{"formula": "TiB₂", "sg": "P6/mmm", "case": "Ge solute, rich limits from the elemental reference phases or the onset of spontaneous vacancy formation, neglecting secondary compound phases", "xc": "DFT-r2SCAN", "remark": "this method missed its lab check; may not be converged with the cell's size; this route is in doubt", "equilibrium activation energy for diffusion by the Ti vacancy mechanism, relative to its most stable site (Ti-rich limit) [eV]": 13.95, "equilibrium activation energy Q for diffusion via Ti vacancies in the B-rich limit, measured from its lowest-energy site [eV]": 5.82}
{"formula": "TiC", "sg": "Fm-3m", "case": "dissolved Os, rich limits set by the pure elements or spontaneous vacancies, ignoring other compounds", "xc": "optB86b-vdW on r2SCAN geometries", "remark": "the same calculation in r2SCAN missed its lab check; this route is in doubt", "equilibrium activation energy for diffusion by the Ti vacancy mechanism, relative to its most stable site (Ti-rich limit) [eV]": 10.82, "equilibrium activation energy Q for diffusion via C vacancies in the Ti-rich limit, measured from its lowest-energy site [eV]": 5.18, "equilibrium activation energy Q for diffusion via Ti vacancies in the C-rich limit, measured from its lowest-energy site [eV]": 9.96, "equilibrium activation energy for diffusion by the C vacancy mechanism, relative to its most stable site (C-rich limit) [eV]": 7.76}
{"formula": "Ti₅Si₃", "sg": "P6₃/mcm", "case": "Hf solute, rich limits from the elemental reference phases or the onset of spontaneous vacancy formation, neglecting secondary compound phases", "xc": "RPBE on r2SCAN geometries", "remark": "the same calculation in r2SCAN missed its lab check; this route is in doubt", "equilibrium activation energy for diffusion by the Ti vacancy mechanism, relative to its most stable site (Ti-rich limit) [eV]": 5.38, "equilibrium activation energy Q for diffusion via Ti vacancies in the Si-rich limit, measured from its lowest-energy site [eV]": 4.18}